A neutral As atom on Si's site in Cl/Si(001)-(2×1) (2.36 nm² cell) was studied in RPBE//r2SCAN+rVV10 (remark: r2SCAN+rVV10 missed its lab check), where its segregation energy from the ninth to the top atomic layer, negative if favourable equals 0.66 eV, its segregation energy to the 2nd atomic layer from the 9th (negative = energetically favored) equals -0.03 eV, its segregation energy from layer 9 to layer 3 (between dimer rows), negative if favorable equals 0.09 eV, its segregation energy from layer 9 to layer 3 (beneath a dimer row), negative if favorable equals 0.02 eV, its E$_{seg}$, 9th → 4th layer, between dimer rows (negative if favorable) equals 0.03 eV and its E$_{seg}$(9→4), site below a dimer row, negative = favourable equals -0.02 eV.

Within rev-vdW-DF2//r2SCAN+rVV10, a neutral C atom on Si's site in H-terminated Si(001)-(2×1) under −3.0% in-plane strain (2.22 nm² cell) (remark: r2SCAN+rVV10 missed its lab check) is found to have a segregation energy from the ninth to the top atomic layer, negative if favourable of -0.67 eV, a segregation energy to the 2nd atomic layer from the 9th (negative = energetically favored) of -0.52 eV, a segregation energy from layer 9 to layer 3 (between dimer rows), negative if favorable of 0.28 eV, a segregation energy from layer 9 to layer 3 (beneath a dimer row), negative if favorable of -0.52 eV, an E$_{seg}$, 9th → 4th layer, between dimer rows (negative if favorable) of 0.21 eV and an E$_{seg}$(9→4), site below a dimer row, negative = favourable of -0.39 eV.